First-principles data

At the r2SCAN+rVV10 level, the TiN (100)/6H SiC (10-10) interface shows a shortest film–substrate distance of 1.76 Å and an interface dipole potential step ΔV of -2.04 eV.